First-principles data

compound & space group & system & measured & method & remark & work function [eV] \\
\hline
ordered Sn0.5Ge0.5(10-10) surface & P-3m1, No. 164 & hydrogen-terminated film, 11.1 Å thick & - & r2SCAN+D3(BJ) & - & 4.31 \\
PtNiZn2 & Pmmm & (110) surface, 8.6 Å film & - & PBEsol & - & 4.98 \\
Cu & Fm-3m & (111) surface, 8.4 Å film & work function 4.88 eV (fcc, single crystal, (111) face) & RPBE & - & 4.59 \\
Al6MoTi(0 1 0) surface & C2/m, No. 12 & 7.6 Å slab & - & rev-vdW-DF2 & - & 4.67 \\
Fe2CaP2 & - & (101) slab, thickness: approx. 7 Å & - & LDA & doubtful & 4.93 \\
rock-salt ZrN(0 0 1) surface & - & 11.5 Å slab & ZrN (Fm-3m): work function 3.9 eV & optB88-vdW & - & 2.69 \\
AlB2-type TiB2 & P6/mmm & (11-20) surface, 10.6 Å film & TiB2 (P6/mmm): work function 3.88 eV (thermionic constant term, thermionic emission) & r2SCAN & - & 4.75 \\
Bi2Th(1 0 0) surface & P4/nmm, No. 129 & 6.8 Å slab & - & r2SCAN & - & 3.97 \\
ordered MnSi0.5Ge0.5(1 0 0) surface & P21, No. 4 & 9.2 Å slab & - & LDA & - & 4.57 \\
Sn2TiZrS4Se4 & - & free-standing 2D crystal & - & MS2 & doubtful & 6.05 \\
ordered Hf0.5Ti0.5Si(1 0 0) surface & Pmn21, No. 31 & 7.4 Å slab & - & PBEsol & - & 3.84 \\
LaLuTe6 & - & neutral tellurium vacancy defect (next to 4 La and 1 Lu) in a sheet, cell size N_atoms = 32 & - & PBE+D3 & doubtful & 4.76 \\
Sn2Hf & - & (0001) slab, approximately 13 Å thick, with Sb on the outermost Sn sites & - & vdW-DF-C09 & - & 4.16 \\
HfB2 & - & (11-20) slab, approximately 8 Å thick, with Mg on the outermost Hf sites & - & rev-vdW-DF2 & - & 4.68 \\
Sn2Nb(0 1 0) surface & Fddd, No. 70 & 5.0 Å slab & - & PBE & - & 3.97 \\
CrNbC2 & - & (11-20) film, about 7 Å thick (on the ordered crystal's own axes) & - & revPBE & doubtful & 3.69 \\
ordered Zr0.5Ti0.5Si & - & (100) slab, roughly 7 angstroms thick, using the ordered phase's crystallographic axes, outermost titanium atoms replaced by tantalum & - & HSE06 & doubtful: this k-mesh is coarse for a metal & 3.81 \\
ZnNiLa(10-10) surface & P-62m, No. 189 & 18.5 Å slab & - & r2SCAN+rVV10 & - & 2.76 \\
AlBNP(0 1 0) surface & Cm, No. 8 & 4.6 Å slab & - & PBE & - & 4.33 \\
MoPBr & P63mc, No. 186 & free-standing 2D crystal, 3-layer stack & - & PBE+D3(BJ) & doubtful & 5.61 \\
RhNiAs & P4/nmm & (100) surface, 7.1 Å film & - & LDA & - & 4.83 \\
AlAg(11-20) surface & R-3m, No. 166 & 10.2 Å slab & - & PBEsol & - & 4.33 \\
WNbO4(1 0 0) surface & Cmmm, No. 65 & 3.5 Å slab & - & PBE & - & 5.96 \\
VTiN2(1 1 0) surface & P4/mmm, No. 123 & 6.2 Å slab & - & LDA & - & 3.79 \\